* PtCuZn3Sn2 (space group P6_3/mmc, no. 194): rMS-RPBEl DOS within ~0.4 eV of E_F 0.260 states/eV per atom
* K2TeCl4I2 (space group I4/mmm): HSE06 median optical transition energy E_med 5.561 eV
* MoVSe4 (space group Pmma, no. 51): r2SCAN+D3(BJ) length of lattice vector a 12.71 Å, lattice parameter b 3.304 Å, lattice constant c 5.750 Å, density 6.362 g cm⁻³, average nearest-neighbor distance ⟨d_NN⟩ 2.485 Å, mean nearest-neighbour (NN) distance of vanadium for a coordination number of 6 2.477 Å
* La6IrTe2 (space group P-62m, no. 189): HSE06 cell volume per atom 31 Å3/atom